We ran r2SCAN+rVV10 on the reaction Si-N-H* + Si2Cl6 → Si-N-Si(SiCl3)Cl2* + HCl (next cycle's ligand exchange; following N-H* + SiCl4 → N-SiCl3* + HCl and then N-SiCl3* + NH3 → N-SiCl2(NH2)* + HCl and then N-SiCl2(NH2)* + NH3 → N-SiCl(NH2)2* + HCl and then N-SiCl(NH2)2* + NH3 → N-Si(NH2)3* + HCl; the grafted Si is bonded to one NH of the surface; SiCl3 = trichlorosilyl) on β-Si3N4(0001) with 6.0 NH2 and 6.0 NH per nm² (1.50 nm² cell) and found that its Hirshfeld (stockholder) charge of the reacting H atom in the transition structure is 0.06 e, its Hirshfeld (stockholder) charge of the reacting Si atom in the transition structure is 0.32 e, its Hirshfeld (stockholder) charge of the reacting Cl atom in the transition structure is -0.22 e, its highest occupied level of the slab relative to the vacuum level after the reaction and removal of any gaseous product is -5.04 eV and its slab ε_LUMO referenced to the vacuum level (after the step, any evolved gas removed) is -1.62 eV.